First-principles data

DFT-LDA run on monoclinic Mg₃Be₂CdTe₆ (Cm) (remark: doubtful: it includes the strain energy of another functional's geometry) finished: mixing energy relative to Be₅CdTe₆ and Mg₅CdTe₆ in the P31m structure = 37.73 meV atom⁻¹